First-principles data

Al$_2$Ga$_3$In$_2$Sb$_7$ (Imm2), neutral In on the Al site (site 2 of 2), 28-atom supercell, elemental reference states
functional: rev-vdW-DF2
remark: doubtful: it includes the strain energy of another functional's geometry
formation energy E$_f$: 0.29 eV

Sc6As2S (C2/m), (110) surface, 3.5 Å film
functional: PET-OMat-S (machine-learned potential)
surface formation energy: 1.26 J/m^2

TaZr$_2$SiC$_4$ (P3m1), P replacing Si, on 1 of 4 sublattice sites
functional: r2SCAN+SOC
density of states within about 0.4 eV of the Fermi energy: 0.337 states/eV per atom

Ni$_2$CoMo$_3$Si$_3$ (Imm2), (100)-oriented surface, 3.7 Å thick
functional: r2SCAN+rVV10
E$_{vac}$ − E$_F$: 4.59 eV

Tl$_2$MoNaF$_6$ (Fm$\bar{3}$m), Pb replacing Tl, on 1 of 6 sublattice sites
functional: r2SCAN
calculated width of the largest electronic gap close to E$_F$: 0.768 eV
calculated energy separation between the highest filled and lowest empty states: 0.000 eV

Ta2Mo2Se7Te (Pm), neutral Mo vacancy (next to 5 Se and 1 Te), 24-atom cell
functional: HSE06+D3(BJ)
density of states within about 0.4 eV of the Fermi energy: 0.300 states/eV per atom

SnCdPb$_2$Se$_4$ (P2/m), Cu replacing Cd, on 1 of 4 sublattice sites
functional: HSE06
remark: doubtful: it includes the strain energy of another functional's geometry
ΔE$_{sub}$: 0.85 eV

cubic Laves phase Cr$_2$Nb, Sc replacing Nb, on 1 of 8 sublattice sites
functional: TM
ΔE$_{sub}$: 0.26 eV

magnesium oxide (MgO), Ni replacing Mg, on 1 of 27 sublattice sites
functional: r2SCAN
lattice parameter a: 4.203 Å
average bond length at the dopant site (6 nearest neighbors): 2.111 Å
relative variation of the volume per atom: -0.135 %

Ni$_5$PdPtFe (Amm2), Zn replacing Pt, on 1 of 4 sublattice sites
functional: optPBE-vdW
density of states within about 0.4 eV of the Fermi energy: 1.142 states/eV per atom
M$_{tot}$ per cell: 24.58 μB
highest spin moment of any atom: 2.932 μB

MgMn2P2O8F2 (P-1), neutral Mn vacancy (site 2 of 2), 30-atom cell
functional: DD-RSH-CAM
remark: doubtful
calculated width of the largest electronic gap close to E$_F$: 2.241 eV

Hf$_3$ScN$_4$ (Pm$\bar{3}$m), neutral N vacancy (next to 6 Hf), 32-atom simulation cell
functional: LDA
density of states within about 0.4 eV of the Fermi energy: 0.297 states/eV per atom

Ta2W3MoN6 (P3m1), neutral N vacancy (next to 3 Mo and 1 W), 48-atom cell
functional: r2SCAN
density of states within about 0.4 eV of the Fermi energy: 0.530 states/eV per atom

BaLaPd2P2 (C2/m)
functional: PBEsol
density of states within about 0.4 eV of the Fermi energy: 0.322 states/eV per atom

WCr2 (I4/mmm), (001) surface, 4.4 Å film
functional: r2SCAN
E$_{vac}$ − E$_F$: 3.67 eV

InGaTe3 (Cc), (010) surface, 6.4 Å film
functional: HSE06
calculated lowest direct band-gap energy E$_{dir}$: 1.416 eV